Q: What does vdW-DF-cx give for YNi4In (F-43m, no. 216) (remark: doubtful: it includes the strain energy of another functional's geometry)?
A: The enthalpy of formation is -0.42 eV/atom.

Q: What does vdW-DF-C09 give for BaInSnH (P3m1, no. 156)?
A: The enthalpy of formation is -0.59 eV/atom.

Q: What does PET-OMAD-S (machine-learned potential) give for pyrite-type GeO2?
A: The bulk modulus B is 259 GPa.
When GeO2 (rutile, P42/mnm) is measured, the bulk modulus is 265 GPa (single crystal, isothermal, K' assumed 4, diamond anvil cell XRD).

Q: What does r2SCAN+rVV10 give for GeSe2 (I4/mcm, no. 140) (at the lattice parameters of PbSe2)?
A: The density of states N(E) averaged over approximately EF ± 0.2 eV is 0.069 states/eV per atom.

Q: What does HSE06 give for PbO2 (Pnnm) (at 4.5 GPa) (remark: doubtful)?
A: The calculated energy band gap is 0.31 eV.
In the lab, PbO2 (β, P42/mnm) at ambient pressure shows an optical gap of 1.7 eV.

Task: estimate the r2SCAN+D3(BJ) result for ZnGa2Te4 (R-3m, no. 166).
Answer: lowest Γ-point phonon frequency excluding acoustic modes (imaginary reported as negative) 18.64 1/cm

Task: estimate the DD-r2SCANH result for BaZnPt2O6 (Amm2, no. 38).
Answer: calculated direct gap Eg,dir 2.542 eV

Task: estimate the r2SCAN0 result for Cd2Mg3ZnSe6 (P1, no. 1).
Answer: calculated direct gap Eg,dir 3.582 eV

Task: estimate the WC result for NaLiTlSb (R3m) (remark: doubtful: it relaxed to a cell whose proportions differ from the given one's by over 8%).
Answer: enthalpy of formation -0.30 eV/atom

Q: What does PET-MAD-S 1.6 (machine-learned potential) give for Ga5NP4 (Imm2, no. 44)?
A: The cell volume per atom is 18.2 Å³/atom.

Task: estimate the PBEsol result for CdZn3TeSSe2 (Amm2, no. 38).
Answer: enthalpy of formation -0.53 eV/atom

Task: estimate the PBEsol result for MgCdZn2Se4 (P3m1).
Answer: lowest Γ-point phonon frequency excluding acoustic modes (imaginary reported as negative) 32.32 1/cm

Q: What does r²SCAN give for InGa2AlP4 (Amm2)?
A: The calculated direct gap Eg,dir is 1.728 eV.

Q: What does PBEsol give for Mg2HgZnS4 (P3m1, no. 156) (external pressure of 1 GPa) (remark: doubtful)?
A: The static dielectric constant is 9.5.

Task: estimate the PBEsol result for La2AgZn3 (Cm, no. 8).
Answer: bulk modulus B 63 GPa

Task: estimate the LDA result for Sc5AuS8 (F-43m).
Answer: enthalpy of formation -1.78 eV/atom